First-principles data

At the DFT (r2SCAN) level, NiAl (space group Pm-3m) (under a constant hydrostatic pressure of 4 GPa, in tension along [100], other stresses relaxed, stress and strain counted from the hydrostatic state) (remark: past the first instability in r2SCAN) shows a transverse strain (perpendicular to the load and to [010], at 55% tensile strain) of -11.7 %, a transverse strain (perpendicular to the load and to [010], at 57.5% tensile strain) of -11.8 %, a transverse strain (perpendicular to the load and to [010], at 60% tensile strain) of -11.9 %, a transverse strain (perpendicular to the load and to [010], at 62.5% tensile strain) of -12.0 %, a transverse strain (perpendicular to the load and to [010], at 65% tensile strain) of -12.1 % and a transverse strain (perpendicular to the load and to [010], at 67.5% tensile strain) of -12.2 %.
At the ωB97M-V//r²SCAN+rVV10 level, the reaction C2H5O* + H2O → EtOH + OH* at a full inhibitor layer of ethanol (bound by EtOH + OH* → C2H5O* + H2O; 4.1 per nm²) on a-TiO2 slab with 4.1 surface OH per nm² (1.46 nm² surface unit cell) (remark: r2SCAN+rVV10 missed its lab check on layers' densities and losses; one patch of a glass that a learned potential made) shows an activation barrier (from the adsorbed state) of 0.88 eV, a transition-state energy (relative to the separated reactants) of 0.05 eV, a reaction energy (from the separated reactants to the adsorbed products) of -0.41 eV, a reaction energy (from the separated reactants to the separated products) of 0.36 eV and a desorption energy of the gaseous product of 0.77 eV.
At the scalar-relativistic MP2 level, an isolated pair of neutral He and Sc atoms (lowest electronic state found, relative to the separate atoms) (remark: not checked against measurements) shows an interaction energy (1.2 Å apart) of 7.288 eV, an interaction energy (1.3 Å apart) of 4.886 eV, an interaction energy (1.4 Å apart) of 3.312 eV, an interaction energy (1.5 Å apart) of 2.298 eV, an interaction energy (1.6 Å apart) of 1.651 eV and an interaction energy (1.8 Å apart) of 0.970 eV.
At the optB88-vdW//r²SCAN+rVV10 level, the reaction MoOF3* + H2 → MoHOF2* + HF on amorphous SiO2 with 4.1 OH nm⁻² after the reaction O-H* + MoOF4 → O-MoOF3* + HF (1.45 nm² surface unit cell) (remark: not checked against measurements; one patch of a glass that a learned potential made; the slab has a lower form) shows an activation barrier (from the adsorbed state) of 1.83 eV, a transition-state energy (relative to the separated reactants) of 1.68 eV, a reaction energy (from the separated reactants to the adsorbed products) of 1.29 eV, a reaction energy (from the separated reactants to the separated products) of 1.38 eV and a desorption energy of the gaseous product of 0.09 eV.
At the LAK on r²SCAN geometries level, a Zn atom (neighbours O at 1.93, 1.93, 2.04 and 2.05 Å; H at 1.74 Å; nearest metal In at 2.90 Å; 1.74 Å from the defect) at interstitial H (charge 0; as H on metal; nearest metals Zn at 1.7 Å, In at 2.4 Å, Ga at 2.5 Å, Ga at 2.6 Å and In at 3.0 Å) in a-InGaZnO4 obtained at a quenching rate of 3 K ps⁻¹ (remark: a learned potential made the glass; this form is never the stable one in HSE06) shows a net s spin on the atom (in its PAW sphere) of -0.016 electrons, a net p spin on the atom (in its PAW sphere) of -0.003 electrons and a net d spin on the atom (in its PAW sphere) of 0.083 electrons.
According to B3LYP-D4/C-PCM, the aqueous cleavage of the Si-O bond of Si(OH)2(O⁻)-OSiH3 (a cluster model of SiO2 in an alkali) by OH⁻ (3 additional explicit H₂O, etchant at 1 mol L⁻¹, associative reaction path) (remark: this method missed its lab check; continuum solvation is poor at so high a charge) has a Gibbs energy rise at 25 °C (between the two points that set ωB97M-V's barrier) of 68.0 kJ/mol.
According to DD-r²SCAN, a nitrogen interstitial in zinc oxide (ZnO) (energetically preferred configuration in each charge state) (remark: not checked against measurements) has a transition level above valence band (+1/0) of 2.42 eV, a pressure coefficient of the transition level's height above the valence band (+1/0) of -19 meV/GPa and a pressure coefficient of the transition level's depth below the conduction band (+1/0) of 34 meV/GPa.
According to r²SCAN ΔSCF on r²SCAN+rVV10 geometries, a surface Mo atom (bonded to 10 Mo, and to O of the adsorbate; 0.1 Å above the adsorbate-free surface's top heavy atom; one of 6 alike) beside intact adsorbed RuO4 on bare Mo(110) surface (surface concentration Γ = 0.89 nm⁻²) (remark: its lab check passed, but had no case like this; partly dissociated, with a bond stretched by over 18%; at best metastable, as a reacted form is lower) has a core-level Mo 3d5/2 binding energy (from the Fermi level, calibrated to one measured line) of 227.89 eV, a core-level Mo 3d5/2 binding-energy shift (relative to the substrate's own line) of -0.01 eV, an initial-state part of the Mo 3d5/2 shift (relative to the substrate's own line) of 0.17 eV and a final-state (screening) part of the Mo 3d5/2 shift (relative to the substrate's own line) of -0.18 eV.
At the optB88-vdW//rev-vdW-DF2 level, the reaction NbCp2* → Nb(cyclo[CCHCHCHCH])(Cp)* + H* on Si-terminated NbSi2(10-12) (remark: the same calculation in rev-vdW-DF2 missed its lab check) shows an activation barrier from the adsorbed reactant of 0.22 eV.
According to r²SCAN ΔSCF on r²SCAN+rVV10 geometries, a C atom (bonded to O and S, and to 3 Ru of the surface) of intact adsorbed COS on (0001) face of ruthenium with 25% of its hcp hollows filled by oxygen in a 2×2 superstructure (surface concentration Γ = 0.99 nm⁻²) (remark: its lab check passed, but had no case like this; partly dissociated, with a bond stretched by over 18%; at best metastable, as a reacted form is lower) has a core-level C 1s binding energy (from the Fermi level, calibrated to one measured line) of 285.53 eV.
At the r²SCAN+rVV10 level, Au substitutional at the Se site of freestanding single-layer 2H-WSe2 (remark: a lower bound, as the guest's own compounds aren't counted; not checked against measurements) shows a formation energy when neutral (W-rich, with Au from fcc Au) of 2.71 eV and a formation energy when neutral (Se-rich, with Au from fcc Au) of 3.52 eV.
According to HISS, V_O + 2 Cl near the amorphous SiO2/amorphous InGaZnO4 interface, model 2 (0.5 Å into the a-InGaZnO4 from interface 1) (remark: one site in one model; includes a wider rearrangement of the stack; a lower structure may be missing; not checked against measurements) has a binding energy (positive if bound) relative to 2 free Cl atoms (Fermi level at the VBM of amorphous InGaZnO4) of -0.10 eV and a binding energy (positive if bound) relative to 2 free Cl atoms (Fermi level at mid-gap of amorphous InGaZnO4) of 3.45 eV.
According to DFT-PBEsol, Zr-doped rutile TiO2 (2 Zr replacing Ti in 8 formula units) (single SQS, zero stress, space group P1, ideal rutile axes with a ≤ b) (remark: the same calculation in PBEsol on the r2SCAN+rVV10 structure missed its lab check) has an optical permittivity along a of 6.37, an optical permittivity along b of 6.38 and an optical permittivity along c of 7.58.
At the r²SCAN+rVV10 level, a free-standing (101) film of 8 cation layers cut from polar orthorhombic (Pca21) ZrO2 (polar axis c, with 3 H2O taken up on each face per 37 Å² cell) (remark: not checked against measurements; it may have no barrier to the lower form; only metastable) shows a mean bond length of O bound to 3 cations (at the polarization's positive face) of 2.11 Å, a mean Bader charge of O bound to 3 cations (at the polarization's positive face) of -1.32 e, a mean bond length of OH bound to 1 cation (at the polarization's positive face) of 2.13 Å, a mean Bader charge of OH bound to 1 cation (at the polarization's positive face) of -0.70 e, a mean bond length of OH bound to 2 cations (at the polarization's positive face) of 2.19 Å and a mean Bader charge of OH bound to 2 cations (at the polarization's positive face) of -0.70 e.
According to HSE06 on r²SCAN geometries, the coherent twin boundary on (111) in InP (space group F-43m) (a rotation twin) (remark: not checked against measurements) has a fault energy of 8.0 mJ/m².
At the PBEsol on HSE06 geometries level, a pair made of a boron substitutional on silicon and a hydrogen interstitial in 4H-silicon carbide (space group P6_3mc, no. 186) (4H phase, S = 1/2 center at the Si h site, net charge -1 e, local symmetry close to C_3v) shows a net spin on all the B atoms of 0.26 electrons, a net spin on all the C atoms of 0.28 electrons, a net spin on all the H atoms of 0.03 electrons and a net spin on all the Si atoms of 0.43 electrons.
According to RPBE//rev-vdW-DF2, Si2Cl6 adsorbed on Ni-terminated δ-Ni2Si(100) (axes b < a < c) (remark: the same calculation in rev-vdW-DF2 missed its lab check) has an adsorption energy (negative if bound) of 0.27 eV and a formation energy (against HCl(g), SiH4(g) and H2(g)) of -3.74 eV.
According to RPBE ΔSCF on r²SCAN+rVV10 geometries, a C atom (bonded to 2 F and C, and to O of the surface) of intact adsorbed hexafluorobutadiene on Ir(111) slab with a p(2×2) array of O adatoms in threefold fcc positions (¼ monolayer) (surface concentration Γ = 0.98 nm⁻²) (remark: not checked against measurements; at best metastable, as a reacted form is lower; a bond of the surface opens) has a core-level C 1s binding-energy shift (relative to C bonded to 2 F and C in gaseous C4F6, after adding the adsorbate-free surface's work function) of -1.07 eV.
At the HSE06-D3(BJ)//r²SCAN+rVV10 level, the reaction O-H* + WF6 → O-WF5* + HF (first ligand exchange) on hydroxylated monoclinic HfO2(-111), with 2.3 terminal OH and 2.3 bridging OH per nm² (1.31 nm² cell) (remark: r2SCAN+rVV10 missed its lab check on barriers; other bonds change too; the saddle covers only part of the step) shows an activation barrier (from the adsorbed state) of 0.90 eV, a transition-state energy (relative to the separated reactants) of -1.71 eV and a reverse barrier (from the adsorbed products) of 0.43 eV.
According to RPBE on rescaled r²SCAN geometries, cleavage fracture on a (111) plane decorated with Be_Al substitutional defects in aluminum (Al) (space group Fm-3m, no. 225) (Be areal density 3.63 nm⁻², i.e. 1 per 4 in-plane primitive cells, uncharged cell, interlayer spacing 2.30 Å at the cut) (remark: not checked against measurements) has a change in the rigid work of separation per Be atom (from the pure crystal's) of 0.28 eV, a peak traction (in rigid separation, estimated at r2SCAN's peak opening) of 12.2 GPa and a relative change in the peak traction (from the pure crystal's, estimated at r2SCAN's peak opening) of 12.6 %.
According to RPBE//rev-vdW-DF2, TiF4* + AlH3* → AlH3F* + TiF3* on Al3Ti(110) (Al termination) has an activation barrier from the separately adsorbed reactants of 1.01 eV.
According to RPBE on rescaled rev-vdW-DF2 geometries, B in place of one Ta atom 3.3 Å below the Si-terminated TaSi2(10-12) surface (B relaxes off the site) (remark: the same calculation in rev-vdW-DF2 missed its lab check on pure metals; metastable, as the impurity lies lower away from the site) has a substitution energy (B taken from gaseous BH3 minus 3/2 H2, Ta returned to solid Ta) of 2.91 eV.
According to transition-state theory on rev-vdW-DF2//r²SCAN+rVV10, the reaction F* + RuO4 → RuO4F* (bound by one of its O in the place of that F) on F/NH-terminated amorphous Si3N4 (4.3 F nm⁻², 4.3 NH nm⁻²) (at a gas pressure of 10 Pa, in a 1.16 nm² simulation cell) (remark: this method missed its lab check on sticking probabilities; a higher saddle may lie on the way; its edge-sharing tetrahedra may be unusually reactive; one patch of a glass that a learned potential made; the product can fall back, so it assumes a further step that takes 1 s; the slab has a lower form; with estimated vibrations) has a log10 of the net rate per site in s⁻¹, ignoring competing reactions (150 °C) of -25.3, a log10 of the net rate per site in s⁻¹, ignoring competing reactions (250 °C) of -23.0, a log10 of the net rate per site in s⁻¹, ignoring competing reactions (350 °C) of -21.4 and a log10 of the net rate per site in s⁻¹, ignoring competing reactions (450 °C) of -20.3.
At the HSE06-D3//r²SCAN+rVV10 level, enol-Hacac(ads) on pristine Cu2O(111) (associative (non-dissociative) adsorption at 0.81 nm⁻²) shows an adsorption energy (negative if bound) of -1.57 eV.